Compound & Symmetry & Method & Result \\
\hline
Pu(HF$_{2}$)F$_{3}$ & C2/c & r2SCAN+rVV10 & electron effective mass for density of states calculations 38 mₑ; conduction band effective density of states N$_{c}$ at 300 K 5.9e+21 cm⁻³; energy separation to the next conduction band of the same spin 0.33 eV; hole effective mass m$_{h}$* 29 mₑ; hole DOS effective mass 18 mₑ; VB effective density of states at 300 K 1.9e+21 cm⁻³ \\
ZrZnGaAl & Pmmm & r2SCAN & modulus of the zinc nuclear quadrupole coupling e²Qq/h 14.3 MHz; highest Zn NQR frequency 4.12 MHz; electric field gradient (EFG) V$_{zz}$ at gallium nuclei 8.39 ×10²¹ V/m²; Ga quadrupolar asymmetry parameter η$_{Q}$ 0.04; modulus of the gallium nuclear quadrupole coupling e²Qq/h 34.7 MHz; highest Ga NQR frequency 17.4 MHz \\
IrPd$_{2}$Zn$_{3}$Ga$_{3}$ & P$\bar{6}$2m & r2SCAN & mean atomic volume 14.8 Å^3/atom \\
Mg$_{2}$NiWO$_{6}$ & R3 & r2SCAN+U & electric field gradient (EFG) V$_{zz}$ at nickel nuclei 0.127 ×10²¹ V/m²; Ni quadrupolar asymmetry parameter η$_{Q}$ 0.00; modulus of the nickel nuclear quadrupole coupling e²Qq/h 0.499 MHz; highest Ni NQR frequency 0.249 MHz; electric field gradient (EFG) V$_{zz}$ at tungsten nuclei 3.44 ×10²¹ V/m²; W quadrupolar asymmetry parameter η$_{Q}$ 0.00 \\
HfCo$_{4}$Si$_{2}$ & P4$_{2}$/mnm & r2SCAN & hafnium 5d occupation number per atom 3.3; occupied Hf 5d band center relative to the Fermi level -2.99 eV; cobalt 3d occupation number per atom 7.8; occupied Co 3d band center relative to the Fermi level -2.59 eV; silicon 3p occupation number per atom 3.2; occupied Si 3p band center relative to the Fermi level -4.26 eV \\
C$_{12}$H$_{10}$CuN$_{4}$O$_{11}$ & P$\bar{1}$ & r2SCAN+rVV10 & mean net atomic charge of Cu from Bader analysis 1.20 e; mean net atomic charge of C from Bader analysis 0.47 e; mean net atomic charge of O from Bader analysis -0.86 e; mean net atomic charge of N from Bader analysis -0.21 e; mean net atomic charge of H from Bader analysis 0.35 e \\
BaSrAu & P3m1 & r2SCAN+rVV10 & modulus of the strontium nuclear quadrupole coupling e²Qq/h 6.54 MHz; highest Sr NQR frequency 1.09 MHz \\
ZrTiCS & P6$_{3}$mc & r2SCAN & ⟨ε$_{2}$^inter⟩ (800–2500 nm) 35 \\